Computed values

formula & symmetry & theory & result \\
\hline
Ru3Ba2B5 & C2, monoclinic & r2SCAN meta-GGA & interband contribution to ε2 at 3 eV 12; interband contribution to ε2 at 5 eV 8.8 \\
HfSbAs & P4/nmm, tetragonal & r2SCAN meta-GGA & interband contribution to ε2 at 3 eV 18; interband contribution to ε2 at 5 eV 15 \\
Al5GaAg & P4/mmm, tetragonal & r2SCAN meta-GGA & interband contribution to ε2 at 0.5 eV 132; interband contribution to ε2 at 0.75 eV 80; interband contribution to ε2 at 1 eV 43; interband contribution to ε2 at 1.25 eV 33; interband contribution to ε2 at 1.5 eV 26; interband contribution to ε2 at 2 eV 31 \\
AlRu3Ti2 & P4/mmm, tetragonal & r2SCAN meta-GGA & interband contribution to ε2 at 0.5 eV 21; interband contribution to ε2 at 0.75 eV 9.2; interband contribution to ε2 at 1 eV 8.4; interband contribution to ε2 at 1.25 eV 5.4; interband contribution to ε2 at 1.5 eV 13; interband contribution to ε2 at 2 eV 23 \\
Pt3Cu4 & R3 & r2SCAN meta-GGA & interband contribution to ε2 at 0.5 eV 86; interband contribution to ε2 at 0.75 eV 67; interband contribution to ε2 at 1 eV 50; interband contribution to ε2 at 1.25 eV 43; interband contribution to ε2 at 1.5 eV 34; interband contribution to ε2 at 2 eV 22 \\
Ga4PdIr3 & P4/mmm, tetragonal & r2SCAN meta-GGA & interband contribution to ε2 at 0.5 eV 75; interband contribution to ε2 at 0.75 eV 45; interband contribution to ε2 at 1 eV 29; interband contribution to ε2 at 1.25 eV 17; interband contribution to ε2 at 1.5 eV 15; interband contribution to ε2 at 2 eV 13 \\
Y2CoRhB2N2 & P-4m2 & r2SCAN meta-GGA & interband contribution to ε2 at 0.5 eV 11; interband contribution to ε2 at 0.75 eV 21; interband contribution to ε2 at 1 eV 41; interband contribution to ε2 at 1.25 eV 24; interband contribution to ε2 at 1.5 eV 16; interband contribution to ε2 at 2 eV 9.7 \\
Sn8InLa2 & P4/mmm, tetragonal & r2SCAN meta-GGA & interband contribution to ε2 at 3 eV 12; interband contribution to ε2 at 5 eV 5.6 \\
La2Rh4PdSb3 & P-4m2 & r2SCAN meta-GGA & interband contribution to ε2 at 3 eV 12; interband contribution to ε2 at 5 eV 8.0 \\
AuZrHfC & R3m, rhombohedral & r2SCAN meta-GGA & interband contribution to ε2 at 0.5 eV 72; interband contribution to ε2 at 0.75 eV 46; interband contribution to ε2 at 1 eV 26; interband contribution to ε2 at 1.25 eV 22; interband contribution to ε2 at 1.5 eV 25; interband contribution to ε2 at 2 eV 14 \\
AuCu3Hf2 & P4mm, tetragonal & r2SCAN meta-GGA & interband contribution to ε2 at 3 eV 13; interband contribution to ε2 at 5 eV 12 \\
Ti4Zr3As4 & Immm, orthorhombic & r2SCAN meta-GGA & interband contribution to ε2 at 0.5 eV 42; interband contribution to ε2 at 0.75 eV 37; interband contribution to ε2 at 1 eV 31; interband contribution to ε2 at 1.25 eV 29; interband contribution to ε2 at 1.5 eV 26; interband contribution to ε2 at 2 eV 19 \\
Ga3Zn4Ca2Ge & P-4m2, tetragonal & r2SCAN meta-GGA & interband contribution to ε2 at 3 eV 18; interband contribution to ε2 at 5 eV 5.7 \\
CaAuIn & P-6m2 & r2SCAN meta-GGA & interband contribution to ε2 at 0.5 eV 22; interband contribution to ε2 at 0.75 eV 13; interband contribution to ε2 at 1 eV 12; interband contribution to ε2 at 1.25 eV 24; interband contribution to ε2 at 1.5 eV 24; interband contribution to ε2 at 2 eV 11 \\
Pd2Au2Zn3 & C2/m & r2SCAN meta-GGA & interband contribution to ε2 at 0.5 eV 52; interband contribution to ε2 at 0.75 eV 41; interband contribution to ε2 at 1 eV 31; interband contribution to ε2 at 1.25 eV 20; interband contribution to ε2 at 1.5 eV 14; interband contribution to ε2 at 2 eV 11 \\
AlTaIr2 & P4/mmm, tetragonal & r2SCAN meta-GGA & interband contribution to ε2 at 0.5 eV 12; interband contribution to ε2 at 0.75 eV 6.9; interband contribution to ε2 at 1 eV 2.7; interband contribution to ε2 at 1.25 eV 2.5; interband contribution to ε2 at 1.5 eV 4.8; interband contribution to ε2 at 2 eV 17 \\
AuCuLa2 & Pmc2_1, orthorhombic & r2SCAN meta-GGA & interband contribution to ε2 at 0.5 eV 71; interband contribution to ε2 at 0.75 eV 62; interband contribution to ε2 at 1 eV 48; interband contribution to ε2 at 1.25 eV 38; interband contribution to ε2 at 1.5 eV 26; interband contribution to ε2 at 2 eV 13 \\
Al3AuLa3 & C2/m, monoclinic & r2SCAN meta-GGA & interband contribution to ε2 at 3 eV 8.1; interband contribution to ε2 at 5 eV 7.6 \\
ordered SrNi2Sb0.5As1.5 & P-4m2, tetragonal & r2SCAN meta-GGA & interband contribution to ε2 at 0.5 eV 61; interband contribution to ε2 at 0.75 eV 38; interband contribution to ε2 at 1 eV 27; interband contribution to ε2 at 1.25 eV 16; interband contribution to ε2 at 1.5 eV 12; interband contribution to ε2 at 2 eV 8.3 \\
Sn4Ga3PdSr2 & P-4m2, tetragonal & r2SCAN meta-GGA & interband contribution to ε2 at 3 eV 16; interband contribution to ε2 at 5 eV 5.8 \\
Ga2RuSc3 & P4/mmm, tetragonal & r2SCAN meta-GGA & interband contribution to ε2 at 3 eV 17; interband contribution to ε2 at 5 eV 9.5 \\
CuRu4Hf5 & P4/mmm, tetragonal & r2SCAN meta-GGA & interband contribution to ε2 at 3 eV 14; interband contribution to ε2 at 5 eV 14 \\
Ga6YLa5 & Cmmm, orthorhombic & r2SCAN meta-GGA & interband contribution to ε2 at 3 eV 11; interband contribution to ε2 at 5 eV 5.8 \\
Al6VZr & P4/mmm, tetragonal & r2SCAN meta-GGA & interband contribution to ε2 at 3 eV 23; interband contribution to ε2 at 5 eV 16 \\